Calculated properties

Compound  Case  Method  Remark  Result
hydroxylated m-HfO$_2$($\bar{1}$11) surface (OH coverage: 2.3 nm⁻² terminal, 2.3 nm⁻² bridging)  band of the antisymmetric Si-Cl stretch of Cl bonded to Hf and Si (mixed with the antisymmetric Hf-O stretch of O bonded to three Hf and Si; antisymmetric Hf-O stretch of OH bonded to two Hf; one mode per cell) at the reacting site after the step O-H* + SiCl4 → O-SiCl3* + HCl, 1.3 nm² cell  rev-vdW-DF2  such values missed their lab check in r2SCAN+rVV10; the product may have lower forms; less sure, as it couples to atoms that were held  harmonic wavenumber 423 cm⁻¹
rutile cell of 16 TiO$_2$ formula units in which 1 Ga and 1 Sb occupy Ti sites  lowest arrangement found, stress-free, space group Fmm2  DFT-PBEsol  not checked against measurements; its symmetry isn't settled  calculated bandgap energy 1.79 eV